Calculated properties

[LAK on r2SCAN geometries] a-InGaZnO₄ at a low density of 4.75 g/cm³, In atom (bonded to 5 O at 2.03 to 2.28 Å), defect-free, quenched sample 1 (remark: such values missed their lab check, which had only other elements; a learned potential made the glass): quadrupole coupling C_Q of ¹¹⁵In = 229 MHz
[r²SCAN] amorphous 3:1:2 indium-gallium-zinc oxide, In atom (bonded to 6 O; 3.45 Å from the defect) at interstitial H (charge +1; as a hydroxyl; nearest metals In at 2.4 Å, In at 2.6 Å, In at 2.8 Å, In at 2.9 Å and In at 3.4 Å) (remark: such values missed their lab check, which had only other elements; a learned potential made the glass): quadrupole coupling C_Q of ¹¹⁵In = 203 MHz, field-gradient asymmetry η = 0.40